Relaxed structures from a DFT study of C on Si's site at the Si core of the basal 90° Shockley partial in SiC (P63mc)

They can include metastable forms and reference structures, such as a clean host or a free molecule. Learned potentials proposed many of the starting structures, and made any amorphous part.

The defect in the dipole's cell (C449Si447, charge +2), relaxed in r2SCAN:
896
Lattice="19.5527 -20.1928 -1.5565 17.7566 20.1928 1.5522 0 0 12.3107" pbc="T T T"
Si 8.975 -2.387 -0.185
C 8.89 -5.506 -0.063
Si 30.373 -2.093 -0.061
C 17.579 -17.963 -0.007
Si 19.377 -17.337 -0.004
C 19.455 -15.447 -0.007
Si 15.945 -14.789 -0.004
Si 21.247 -14.821 -0.009
C 15.971 -12.906 -0.008
C 21.284 -12.919 -0.012
Si 14.208 -12.276 -0.01
Si 19.514 -12.285 -0.01
Si 24.854 -12.31 -0.019
C 14.204 -10.406 -0.013
C 19.521 -10.395 -0.011
C 24.866 -10.396 -0.014
Si 12.429 -9.793 -0.014
Si 17.743 -9.766 -0.011
Si 23.085 -9.755 -0.012
Si 28.434 -9.762 -0.016
C 12.412 -7.921 -0.019
C 17.721 -7.874 -0.011
C 23.078 -7.842 -0.01
C 28.443 -7.828 -0.01
Si 8.884 -7.354 -0.035
Si 14.171 -7.284 -0.013
Si 19.49 -7.241 -0.01
Si 24.859 -7.199 -0.01
Si 30.236 -7.21 -0.014
C 14.131 -5.408 -0.01
C 19.438 -5.351 -0.01
C 24.833 -5.281 -0.007
C 30.261 -5.287 -0.017
Si 10.645 -4.888 -0.019
Si 5.409 -4.812 -0.02
Si 15.874 -4.749 -0.008
Si 21.201 -4.708 -0.012
Si 32.078 -4.684 -0.007
Si 26.62 -4.618 0.024
C 10.653 -3.057 -0.009
C 5.489 -2.926 -0.018
C 15.775 -2.858 -0.001
C 21.09 -2.811 -0.016
C 32.154 -2.761 -0.013
Si 13.989 -2.255 0.002
Si 3.79 -2.238 0.013
Si 19.265 -2.199 -0.009
Si 24.649 -2.126 0.002
C 13.787 -0.367 0.026
C 19.062 -0.313 -0.007
C 36.007 -0.301 0.002
C 26.574 -2.665 0.072
C 4.052 -0.345 0.075
Si 5.933 0.244 0.125
Si 11.992 0.228 0.071
Si 27.196 0.557 0.353
Si 9.406 0.204 1.202
C 8.071 -3.028 1.363
Si 25.096 0.535 1.397
C 8.968 2.096 1.414
C 20.229 -17.978 1.538
C 22.119 -15.465 1.532
C 16.808 -15.431 1.532
Si 18.589 -14.804 1.531
Si 23.922 -14.85 1.523
C 13.328 -12.886 1.53
C 18.624 -12.911 1.529
C 23.954 -12.937 1.522
Si 16.86 -12.278 1.529
Si 22.18 -12.294 1.527
C 11.549 -10.417 1.525
C 16.86 -10.398 1.527
C 22.192 -10.393 1.527
C 27.54 -10.406 1.523
Si 9.773 -9.808 1.522
Si 15.085 -9.777 1.527
Si 20.41 -9.761 1.528
Si 25.762 -9.754 1.525
C 9.765 -7.946 1.511
C 15.063 -7.896 1.525
C 20.392 -7.861 1.529
C 25.764 -7.827 1.528
Si 11.53 -7.326 1.525
Si 16.824 -7.257 1.528
Si 22.168 -7.226 1.528
Si 27.55 -7.187 1.532
C 6.256 -5.456 1.516
C 11.51 -5.466 1.529
C 16.774 -5.372 1.53
C 22.121 -5.329 1.528
C 27.56 -5.256 1.541
Si 8.03 -4.877 1.457
Si 13.242 -4.788 1.529
Si 18.527 -4.727 1.53
Si 23.893 -4.677 1.529
Si 29.389 -4.649 1.529
C 2.886 -2.87 1.544
C 13.169 -2.898 1.54
C 18.415 -2.833 1.531
C 23.784 -2.779 1.526
C 29.465 -2.733 1.522
Si 6.372 -2.358 1.527
Si 11.396 -2.312 1.526
Si 16.61 -2.217 1.539
Si 21.941 -2.177 1.526
Si 33.116 -2.176 1.536
C 21.711 -0.293 1.517
C 33.354 -0.279 1.513
Si 19.899 0.33 1.532
Si 35.171 0.342 1.533
Si 29.942 0.424 1.497
C 14.384 2.178 1.549
C 19.73 2.221 1.537
C 24.92 2.382 1.543
Si 5.184 2.797 1.546
Si 10.754 2.757 1.515
Si 16.154 2.823 1.543
Si 21.468 2.868 1.535
C 5.249 4.699 1.537
C 10.689 4.661 1.531
C 16.069 4.714 1.541
C 21.398 4.75 1.54
C 31.925 4.779 1.549
Si 7.058 5.308 1.509
Si 12.47 5.316 1.539
Si 17.837 5.357 1.54
Si 23.145 5.408 1.547
Si 28.432 5.44 1.542
C 7.078 7.232 1.527
C 12.444 7.229 1.54
C 17.799 7.253 1.542
C 23.12 7.283 1.544
C 28.432 7.304 1.537
Si 10.655 7.854 1.538
Si 16.012 7.872 1.542
Si 21.341 7.89 1.542
Si 26.654 7.912 1.545
C 10.659 9.776 1.542
C 16.006 9.769 1.544
C 21.329 9.766 1.542
C 26.647 9.77 1.537
Si 14.229 10.405 1.544
Si 19.558 10.398 1.543
Si 24.869 10.383 1.539
C 24.867 12.249 1.535
C 14.25 12.316 1.547
C 19.572 12.289 1.545
Si 16.041 12.931 1.548
Si 21.348 12.9 1.543
C 21.388 14.782 1.544
Si 27.665 -2.089 1.592
C 11.156 -0.422 1.592
C 1.34 -0.315 1.557
C 16.396 -0.331 1.556
Si 3.153 0.304 1.572
Si 14.572 0.285 1.581
C 3.352 2.195 1.554
C 30.096 2.292 1.57
Si 31.869 2.905 1.561
Si 26.662 2.999 1.599
C 26.668 4.844 1.568
C 16.093 14.829 1.552
Si 17.893 15.45 1.552
C 18.001 17.349 1.559
Si 16.257 17.994 1.558
C 28.18 -0.228 1.701
C 6.743 -0.522 1.76
C 8.276 -0.527 2.472
Si 8.808 -2.358 2.906
Si 8.883 -7.34 3.045
C 8.879 -5.481 3.02
Si 10.618 -4.832 3.049
Si 24.686 -2.122 3.036
C 24.42 -0.237 2.986
C 30.824 -0.245 2.998
Si 22.556 0.363 3.039
Si 7.943 2.719 2.973
C 7.955 4.643 3.027
C 17.573 -17.963 3.073
Si 19.37 -17.338 3.075
C 19.452 -15.447 3.071
Si 15.954 -14.778 3.07
Si 21.244 -14.82 3.069
C 15.978 -12.898 3.069
C 21.282 -12.919 3.066
Si 14.211 -12.275 3.07
Si 19.513 -12.285 3.068
Si 24.856 -12.311 3.059
C 14.207 -10.407 3.068
C 19.52 -10.395 3.068
C 24.868 -10.397 3.063
Si 12.431 -9.798 3.065
Si 17.743 -9.765 3.068
Si 23.086 -9.756 3.066
Si 28.433 -9.76 3.064
C 12.418 -7.932 3.06
C 17.72 -7.874 3.068
C 23.078 -7.843 3.067
C 28.442 -7.825 3.072
Si 14.173 -7.285 3.063
Si 19.489 -7.241 3.068
Si 24.859 -7.2 3.067
Si 30.234 -7.204 3.076
C 14.134 -5.409 3.064
C 19.437 -5.352 3.069
C 24.835 -5.285 3.065
C 30.261 -5.278 3.084
Si 5.409 -4.818 3.066
Si 15.874 -4.747 3.069
Si 21.2 -4.709 3.067
Si 32.088 -4.696 3.079
Si 26.623 -4.621 3.069
C 5.494 -2.94 3.075
C 10.575 -2.938 3.056
C 15.772 -2.854 3.076
C 21.086 -2.814 3.065
C 32.181 -2.798 3.085
C 26.58 -2.681 3.065
Si 3.783 -2.247 3.084
Si 13.98 -2.248 3.084
Si 19.265 -2.2 3.07
Si 30.417 -2.111 3.069
C 13.702 -0.366 3.139
C 3.968 -0.349 3.115
C 19.057 -0.315 3.067
C 35.991 -0.3 3.086
Si 5.765 0.241 3.149
Si 0.503 0.324 3.1
Si 17.25 0.312 3.082
Si 32.567 0.367 3.066
C 6.067 2.132 3.069
C 11.664 2.12 3.086
C 17.074 2.205 3.079
C 22.358 2.247 3.074
C 32.715 2.256 3.085
C 27.533 2.376 3.138
Si 2.49 2.833 3.096
Si 13.454 2.783 3.089
Si 18.825 2.845 3.075
Si 24.069 2.933 3.092
Si 34.493 2.877 3.085
Si 29.281 3.003 3.1
C 13.378 4.682 3.08
C 18.743 4.731 3.078
C 24.034 4.801 3.094
C 29.305 4.846 3.084
Si 9.76 5.279 3.065
Si 15.157 5.337 3.081
Si 20.499 5.376 3.078
Si 25.782 5.45 3.102
Si 31.074 5.44 3.087
C 9.759 7.21 3.075
C 15.123 7.241 3.081
C 20.464 7.264 3.08
C 25.772 7.31 3.088
Si 7.979 7.863 3.07
Si 13.334 7.862 3.081
Si 18.682 7.881 3.08
Si 23.994 7.907 3.083
Si 29.312 7.915 3.08
C 13.332 9.771 3.083
C 18.672 9.767 3.082
C 23.984 9.77 3.079
Si 11.554 10.419 3.083
Si 16.898 10.401 3.083
Si 22.211 10.393 3.08
C 11.568 12.347 3.087
C 16.918 12.301 3.086
C 22.217 12.271 3.081
Si 18.7 12.919 3.086
Si 23.991 12.869 3.074
Si 13.366 12.953 3.085
C 18.752 14.81 3.089
C 13.409 14.86 3.087
Si 20.539 15.428 3.086
Si 15.222 15.468 3.091
C 15.323 17.37 3.093
Si 18.911 17.98 3.099
Si 11.822 0.22 3.187
Si 27.885 0.567 3.425
Si 8.34 0.213 4.294
C 8.057 -3.008 4.496
Si 29.969 0.538 4.479
C 8.796 2.082 4.504
C 20.224 -17.977 4.614
Si 22.038 -17.358 4.615
C 22.117 -15.463 4.606
C 16.804 -15.434 4.61
Si 18.587 -14.806 4.61
Si 23.921 -14.848 4.598
C 13.324 -12.894 4.608
C 18.623 -12.912 4.608
C 23.953 -12.937 4.598
Si 16.859 -12.278 4.608
Si 22.18 -12.294 4.604
C 11.549 -10.418 4.605
C 16.86 -10.398 4.608
C 22.192 -10.393 4.605
C 27.54 -10.406 4.599
Si 9.774 -9.809 4.598
Si 15.084 -9.776 4.607
Si 20.41 -9.76 4.606
Si 25.761 -9.754 4.603
C 9.766 -7.948 4.584
C 15.062 -7.894 4.605
C 20.394 -7.859 4.606
C 25.762 -7.827 4.606
Si 11.529 -7.324 4.589
Si 16.824 -7.257 4.606
Si 22.17 -7.223 4.606
Si 27.544 -7.18 4.611
C 6.257 -5.463 4.598
C 11.508 -5.461 4.582
C 16.773 -5.372 4.608
C 22.128 -5.323 4.605
C 27.536 -5.238 4.621
Si 8.021 -4.868 4.556
Si 13.248 -4.799 4.603
Si 18.526 -4.727 4.608
Si 23.904 -4.67 4.602
Si 29.339 -4.604 4.611
C 2.886 -2.863 4.625
C 13.183 -2.919 4.612
C 18.415 -2.833 4.609
C 23.816 -2.763 4.592
C 29.339 -2.618 4.611
Si 11.415 -2.365 4.626
Si 6.376 -2.299 4.61
Si 16.612 -2.217 4.614
Si 21.951 -2.174 4.597
Si 33.126 -2.176 4.618
C 16.411 -0.331 4.621
C 21.706 -0.292 4.573
C 33.349 -0.28 4.624
Si 14.597 0.287 4.639
Si 19.895 0.33 4.597
Si 35.154 0.341 4.628
Si 25.115 0.391 4.581
C 3.364 2.189 4.639
C 14.4 2.181 4.622
C 19.723 2.221 4.612
C 24.96 2.286 4.623
C 30.147 2.384 4.623
Si 10.684 2.685 4.599
Si 5.203 2.783 4.63
Si 16.162 2.826 4.619
Si 21.46 2.868 4.61
Si 31.898 2.941 4.622
C 10.656 4.621 4.61
C 5.255 4.688 4.617
C 16.073 4.715 4.618
C 21.396 4.752 4.617
C 26.665 4.833 4.643
C 31.943 4.807 4.622
Si 7.065 5.295 4.589
Si 12.453 5.297 4.616
Si 17.84 5.358 4.617
Si 23.138 5.421 4.621
Si 28.426 5.451 4.63
C 7.081 7.224 4.605
C 12.436 7.219 4.618
C 17.8 7.253 4.619
C 23.117 7.291 4.621
C 28.428 7.312 4.624
Si 10.653 7.855 4.615
Si 16.014 7.872 4.619
Si 21.338 7.893 4.619
Si 26.652 7.918 4.624
C 10.658 9.777 4.619
C 16.007 9.769 4.621
C 21.328 9.768 4.619
C 26.645 9.773 4.615
Si 14.23 10.407 4.621
Si 19.556 10.399 4.621
Si 24.869 10.386 4.616
C 14.25 12.317 4.624
C 19.57 12.289 4.624
C 24.868 12.254 4.612
Si 16.04 12.932 4.625
Si 21.346 12.899 4.621
C 16.093 14.829 4.629
C 21.387 14.78 4.624
Si 17.891 15.452 4.629
C 17.999 17.352 4.636
Si 16.251 17.994 4.636
Si 27.387 -2.07 4.661
C 6.593 -0.403 4.69
C 1.347 -0.315 4.651
Si 3.176 0.299 4.673
Si 26.665 2.98 4.658
C 11.026 -0.535 4.836
C 26.892 -0.234 4.772
C 9.483 -0.555 5.513
Si 8.975 -2.387 5.97
C 19.452 -15.448 6.15
Si 15.943 -14.79 6.146
Si 21.245 -14.822 6.147
C 15.969 -12.907 6.146
C 21.283 -12.92 6.144
Si 14.206 -12.279 6.147
Si 19.514 -12.286 6.145
Si 24.854 -12.309 6.136
C 14.203 -10.409 6.146
C 19.521 -10.395 6.145
C 24.866 -10.396 6.141
Si 12.429 -9.793 6.143
Si 17.743 -9.766 6.146
Si 23.085 -9.756 6.143
Si 28.434 -9.761 6.139
C 12.412 -7.921 6.137
C 17.721 -7.874 6.145
C 23.077 -7.843 6.145
C 28.442 -7.826 6.146
Si 8.884 -7.354 6.12
Si 14.171 -7.284 6.144
Si 19.49 -7.241 6.145
Si 24.858 -7.2 6.145
Si 30.233 -7.204 6.141
C 8.89 -5.506 6.093
C 14.131 -5.408 6.146
C 19.438 -5.35 6.146
C 24.831 -5.283 6.149
C 30.257 -5.276 6.14
Si 10.645 -4.888 6.136
Si 5.409 -4.812 6.135
Si 15.874 -4.749 6.148
Si 21.201 -4.707 6.143
Si 32.08 -4.689 6.147
C 10.653 -3.057 6.146
C 5.488 -2.926 6.138
C 21.091 -2.81 6.139
C 32.156 -2.78 6.147
Si 19.266 -2.198 6.146
Si 30.376 -2.109 6.142
C 19.063 -0.312 6.149
C 24.248 -0.259 6.095
C 30.638 -0.215 6.135
Si 22.491 0.355 6.124
Si 32.486 0.378 6.138
C 11.691 2.121 6.142
C 22.348 2.248 6.146
Si 7.954 2.723 6.091
Si 24.058 2.942 6.141
C 7.958 4.646 6.126
Si 9.76 5.283 6.145
Si 7.979 7.863 6.147
C 17.569 -17.963 6.152
Si 19.372 -17.339 6.153
Si 26.618 -4.625 6.18
C 15.776 -2.858 6.154
C 26.566 -2.683 6.235
Si 13.989 -2.254 6.157
Si 3.789 -2.237 6.169
Si 24.643 -2.121 6.16
C 13.787 -0.367 6.181
C 4.051 -0.345 6.23
C 35.982 -0.3 6.17
Si 11.992 0.228 6.226
Si 0.49 0.326 6.179
Si 17.243 0.312 6.163
C 6.098 2.141 6.186
C 17.071 2.204 6.16
C 32.699 2.257 6.162
C 27.518 2.357 6.211
Si 13.466 2.795 6.152
Si 18.825 2.843 6.155
Si 34.486 2.873 6.162
Si 29.272 2.953 6.162
C 13.383 4.689 6.155
C 18.743 4.73 6.157
C 24.03 4.806 6.153
C 29.297 4.814 6.169
Si 15.16 5.34 6.155
Si 20.499 5.376 6.156
Si 31.067 5.428 6.16
Si 25.78 5.451 6.171
C 9.759 7.213 6.152
C 15.124 7.243 6.157
C 20.464 7.263 6.158
C 25.772 7.31 6.165
Si 13.334 7.861 6.156
Si 18.682 7.881 6.159
Si 23.993 7.907 6.16
Si 29.312 7.915 6.163
C 13.333 9.77 6.159
C 18.672 9.768 6.16
C 23.985 9.77 6.156
Si 11.555 10.416 6.159
Si 16.898 10.401 6.161
Si 22.211 10.392 6.158
C 11.572 12.34 6.164
C 16.917 12.302 6.165
C 22.217 12.27 6.159
Si 13.368 12.95 6.166
Si 18.699 12.92 6.164
Si 23.992 12.866 6.153
C 18.75 14.812 6.167
C 13.415 14.853 6.171
Si 20.538 15.431 6.166
Si 15.224 15.467 6.17
C 15.328 17.368 6.176
Si 18.909 17.981 6.18
Si 5.933 0.244 6.28
Si 27.177 0.547 6.469
Si 9.407 0.204 7.357
C 8.071 -3.028 7.518
Si 8.03 -4.877 7.613
Si 25.07 0.547 7.551
C 8.969 2.096 7.569
C 20.229 -17.979 7.693
C 22.119 -15.465 7.687
C 16.802 -15.432 7.688
Si 18.588 -14.804 7.687
Si 23.922 -14.85 7.678
C 13.322 -12.904 7.687
C 18.621 -12.912 7.685
C 23.954 -12.938 7.677
Si 16.856 -12.283 7.685
Si 22.18 -12.294 7.682
C 11.55 -10.42 7.683
C 16.859 -10.402 7.684
C 22.192 -10.393 7.682
C 27.54 -10.406 7.678
Si 9.774 -9.81 7.679
Si 15.084 -9.779 7.683
Si 20.41 -9.761 7.684
Si 25.762 -9.755 7.68
C 9.766 -7.947 7.666
C 15.063 -7.897 7.681
C 20.393 -7.861 7.684
C 25.764 -7.828 7.683
Si 11.53 -7.326 7.681
Si 16.824 -7.257 7.684
Si 22.168 -7.226 7.683
Si 27.55 -7.19 7.689
C 6.257 -5.457 7.672
C 11.51 -5.466 7.684
C 16.773 -5.372 7.686
C 22.121 -5.329 7.684
C 27.559 -5.259 7.7
Si 13.242 -4.788 7.684
Si 18.527 -4.727 7.685
Si 23.892 -4.679 7.685
Si 29.387 -4.652 7.698
C 2.885 -2.869 7.699
C 13.169 -2.898 7.696
C 18.415 -2.833 7.686
C 23.781 -2.778 7.686
C 29.458 -2.731 7.715
Si 6.373 -2.358 7.682
Si 11.396 -2.311 7.681
Si 16.61 -2.217 7.694
Si 21.938 -2.176 7.684
Si 33.095 -2.175 7.696
Si 27.651 -2.123 7.744
C 11.157 -0.422 7.747
C 1.339 -0.315 7.711
C 16.396 -0.331 7.711
C 21.704 -0.291 7.681
C 33.287 -0.275 7.702
Si 3.152 0.304 7.726
Si 14.572 0.285 7.737
Si 19.895 0.33 7.692
Si 35.142 0.344 7.705
Si 29.92 0.434 7.738
C 3.351 2.195 7.71
C 14.384 2.178 7.704
C 19.728 2.221 7.694
C 30.091 2.29 7.702
C 24.912 2.393 7.695
Si 5.184 2.797 7.701
Si 10.754 2.758 7.67
Si 16.154 2.823 7.699
Si 21.466 2.87 7.689
Si 31.867 2.906 7.693
Si 26.649 3.017 7.716
C 5.249 4.699 7.692
C 10.689 4.661 7.686
C 16.069 4.714 7.696
C 21.398 4.751 7.696
C 31.921 4.777 7.701
C 26.666 4.851 7.723
Si 7.058 5.308 7.664
Si 12.47 5.317 7.694
Si 17.837 5.357 7.695
Si 23.143 5.41 7.7
Si 28.433 5.436 7.712
C 7.078 7.232 7.682
C 12.444 7.229 7.696
C 17.799 7.253 7.697
C 23.12 7.284 7.7
C 28.433 7.3 7.707
Si 10.655 7.855 7.693
Si 16.012 7.872 7.698
Si 21.34 7.891 7.698
Si 26.654 7.911 7.704
C 10.658 9.776 7.697
C 16.006 9.769 7.7
C 21.329 9.766 7.697
C 26.647 9.769 7.693
Si 14.229 10.405 7.701
Si 19.557 10.398 7.699
Si 24.869 10.382 7.694
C 24.868 12.248 7.69
C 14.249 12.316 7.706
C 19.571 12.289 7.701
Si 16.039 12.932 7.705
Si 21.348 12.9 7.698
C 16.091 14.83 7.71
C 21.388 14.782 7.7
Si 17.89 15.452 7.708
C 17.995 17.351 7.717
Si 16.247 17.995 7.716
C 28.161 -0.247 7.843
C 6.744 -0.523 7.915
C 8.277 -0.527 8.627
Si 8.809 -2.358 9.061
Si 7.943 2.719 9.128
C 17.571 -17.962 9.228
Si 19.374 -17.336 9.229
C 19.451 -15.447 9.226
Si 15.946 -14.793 9.228
Si 21.245 -14.82 9.224
C 15.968 -12.911 9.225
C 21.282 -12.919 9.221
Si 14.205 -12.283 9.226
Si 19.513 -12.285 9.223
Si 24.856 -12.312 9.214
C 14.205 -10.413 9.222
C 19.521 -10.395 9.223
C 24.868 -10.397 9.219
Si 12.432 -9.798 9.22
Si 17.742 -9.767 9.223
Si 23.086 -9.757 9.221
Si 28.433 -9.762 9.219
C 12.419 -7.931 9.215
C 17.72 -7.876 9.223
C 23.078 -7.844 9.222
C 28.442 -7.828 9.228
Si 8.884 -7.341 9.2
Si 14.173 -7.285 9.218
Si 19.489 -7.242 9.223
Si 24.859 -7.203 9.222
Si 30.235 -7.21 9.232
C 8.879 -5.482 9.175
C 14.134 -5.409 9.219
C 19.436 -5.352 9.224
C 24.833 -5.287 9.221
C 30.259 -5.285 9.244
Si 5.41 -4.818 9.221
Si 10.618 -4.832 9.204
Si 15.874 -4.747 9.225
Si 21.199 -4.71 9.222
Si 32.076 -4.685 9.235
Si 26.62 -4.629 9.228
C 5.495 -2.94 9.229
C 10.576 -2.938 9.211
C 15.772 -2.854 9.231
C 21.083 -2.815 9.221
C 26.578 -2.683 9.228
Si 3.785 -2.247 9.238
Si 13.98 -2.248 9.239
Si 19.262 -2.2 9.226
Si 24.683 -2.129 9.195
C 19.053 -0.315 9.225
C 35.994 -0.3 9.238
C 24.432 -0.235 9.156
Si 17.248 0.312 9.239
Si 22.549 0.367 9.2
C 6.068 2.132 9.224
C 11.664 2.12 9.241
C 17.073 2.205 9.235
C 22.359 2.249 9.231
C 32.7 2.265 9.242
Si 13.454 2.783 9.244
Si 18.825 2.846 9.231
Si 24.066 2.94 9.246
Si 29.3 2.913 9.248
Si 34.495 2.882 9.24
C 7.955 4.643 9.182
C 13.378 4.683 9.235
C 18.742 4.732 9.233
Si 9.76 5.279 9.22
Si 15.157 5.337 9.236
Si 20.498 5.377 9.234
Si 31.066 5.418 9.24
C 9.759 7.21 9.23
C 15.123 7.241 9.237
C 20.464 7.264 9.236
C 25.771 7.308 9.245
Si 7.979 7.863 9.225
Si 13.333 7.862 9.237
Si 18.682 7.881 9.236
Si 23.992 7.907 9.239
Si 29.312 7.913 9.241
C 13.332 9.771 9.239
C 18.672 9.768 9.237
C 23.985 9.769 9.234
Si 11.553 10.42 9.237
Si 16.898 10.401 9.239
Si 22.211 10.392 9.236
C 11.567 12.349 9.241
C 16.918 12.301 9.242
C 22.217 12.271 9.236
Si 18.7 12.92 9.241
Si 23.991 12.868 9.229
Si 13.365 12.955 9.244
C 18.751 14.811 9.244
C 13.404 14.865 9.249
Si 20.539 15.428 9.242
Si 15.217 15.471 9.248
C 32.15 -2.763 9.25
Si 30.373 -2.095 9.303
C 13.702 -0.366 9.294
C 3.97 -0.349 9.268
Si 5.767 0.241 9.303
Si 11.821 0.22 9.342
Si 0.507 0.324 9.253
Si 32.548 0.403 9.264
C 27.511 2.364 9.28
Si 2.491 2.833 9.251
C 24.032 4.803 9.251
C 29.305 4.776 9.263
Si 25.779 5.45 9.259
C 15.309 17.377 9.254
Si 18.91 17.98 9.254
Si 27.56 0.573 9.356
C 30.619 -0.122 9.472
Si 8.34 0.214 10.449
C 9.767 -7.949 10.739
Si 11.529 -7.324 10.744
C 11.508 -5.461 10.737
Si 8.021 -4.868 10.712
C 8.057 -3.008 10.651
C 23.813 -2.766 10.748
C 21.706 -0.293 10.731
Si 25.125 0.41 10.746
C 8.796 2.082 10.659
Si 7.065 5.295 10.744
C 20.229 -17.977 10.767
Si 22.041 -17.357 10.769
C 22.119 -15.463 10.761
C 16.804 -15.433 10.766
Si 18.589 -14.804 10.765
Si 23.922 -14.848 10.753
C 13.322 -12.903 10.764
C 18.622 -12.912 10.762
C 23.954 -12.936 10.753
Si 16.856 -12.283 10.764
Si 22.18 -12.294 10.759
C 11.55 -10.419 10.758
C 16.859 -10.402 10.761
C 22.192 -10.393 10.76
C 27.539 -10.407 10.755
Si 9.774 -9.81 10.753
Si 15.084 -9.777 10.76
Si 20.41 -9.76 10.761
Si 25.761 -9.756 10.758
C 15.062 -7.895 10.759
C 20.394 -7.859 10.761
C 25.761 -7.829 10.762
Si 16.824 -7.257 10.761
Si 22.17 -7.224 10.761
Si 27.542 -7.185 10.767
C 6.257 -5.463 10.753
C 16.772 -5.372 10.763
C 22.127 -5.324 10.761
C 27.533 -5.245 10.778
Si 13.248 -4.799 10.758
Si 18.526 -4.727 10.763
Si 23.902 -4.672 10.758
Si 29.336 -4.627 10.772
C 2.888 -2.864 10.779
C 13.183 -2.919 10.767
C 18.413 -2.834 10.765
C 29.32 -2.658 10.778
Si 11.415 -2.365 10.781
Si 6.377 -2.299 10.765
Si 16.611 -2.218 10.77
Si 21.949 -2.176 10.753
Si 33.131 -2.172 10.774
Si 27.414 -2.083 10.813
C 6.593 -0.403 10.845
C 1.356 -0.316 10.801
C 16.409 -0.331 10.777
C 33.361 -0.276 10.773
Si 3.181 0.299 10.826
Si 14.596 0.287 10.794
Si 19.893 0.329 10.754
Si 35.175 0.343 10.779
C 30.334 0.595 10.78
C 30.132 2.1 10.788
C 3.366 2.189 10.793
C 14.4 2.181 10.777
C 19.725 2.221 10.768
C 24.964 2.291 10.779
Si 10.684 2.685 10.754
Si 5.204 2.783 10.785
Si 16.162 2.826 10.774
Si 21.461 2.869 10.768
Si 31.903 2.911 10.786
Si 26.665 2.984 10.837
C 10.656 4.621 10.765
C 5.256 4.688 10.772
C 16.073 4.715 10.773
C 21.395 4.752 10.773
C 26.666 4.828 10.797
C 31.916 4.772 10.781
Si 12.453 5.296 10.771
Si 17.839 5.359 10.773
Si 23.137 5.421 10.779
Si 28.43 5.429 10.79
C 7.081 7.224 10.76
C 12.436 7.218 10.773
C 17.8 7.254 10.775
C 23.116 7.291 10.777
C 28.43 7.295 10.778
Si 10.653 7.855 10.77
Si 16.013 7.873 10.775
Si 21.338 7.893 10.775
Si 26.654 7.911 10.78
C 10.658 9.776 10.774
C 16.007 9.769 10.777
C 21.328 9.768 10.775
C 26.647 9.768 10.771
Si 14.229 10.407 10.777
Si 19.557 10.399 10.776
Si 24.87 10.384 10.772
C 14.249 12.319 10.781
C 19.571 12.289 10.779
C 24.869 12.253 10.767
Si 16.04 12.933 10.78
Si 21.347 12.899 10.776
C 16.092 14.831 10.784
C 21.388 14.78 10.778
Si 17.892 15.452 10.784
C 17.998 17.353 10.791
Si 16.251 17.995 10.791
C 27.042 -0.206 10.894
C 11.026 -0.535 10.991
C 9.483 -0.555 11.668
C 30.61 -0.122 12.08
C 24.274 -0.263 12.242
Si 7.954 2.723 12.247
Si 0.504 0.325 12.328
Si 17.242 0.312 12.319
Si 22.504 0.354 12.273
Si 32.557 0.399 12.291
C 6.099 2.141 12.341
C 11.69 2.121 12.297
C 17.071 2.204 12.315
C 22.354 2.245 12.3
C 32.703 2.263 12.322
Si 13.466 2.795 12.308
Si 18.825 2.843 12.311
Si 24.064 2.94 12.309
Si 29.28 2.892 12.341
Si 34.498 2.881 12.322
C 7.958 4.646 12.282
C 13.383 4.689 12.31
C 18.742 4.73 12.312
C 24.031 4.803 12.31
C 29.308 4.769 12.308
Si 9.76 5.283 12.3
Si 15.16 5.34 12.311
Si 20.499 5.376 12.313
Si 25.781 5.445 12.333
Si 31.063 5.417 12.324
C 9.76 7.213 12.308
C 15.124 7.242 12.313
C 20.464 7.263 12.314
C 25.771 7.306 12.319
Si 7.979 7.862 12.302
Si 13.335 7.86 12.311
Si 18.682 7.881 12.314
Si 23.993 7.905 12.316
Si 29.312 7.915 12.314
C 13.334 9.769 12.314
C 18.672 9.767 12.315
C 23.985 9.769 12.311
Si 11.556 10.414 12.315
Si 16.898 10.401 12.316
Si 22.211 10.392 12.313
C 11.574 12.337 12.319
C 16.917 12.302 12.319
C 22.218 12.27 12.314
Si 18.7 12.92 12.318
Si 23.992 12.866 12.308
Si 13.367 12.954 12.32
C 18.752 14.812 12.321
C 13.412 14.865 12.324
Si 20.54 15.431 12.32
Si 15.225 15.468 12.325
C 15.329 17.37 12.33
Si 18.913 17.981 12.334
C 27.518 2.359 12.375
